Calculated properties

GAM predicts that monoclinic GaAl3InBAs6 in Cm, No. 8 has a GaAl4BAs6–GaIn4BAs6 mixing energy (Cm endmembers as reference) of 21.79 meV atom⁻¹.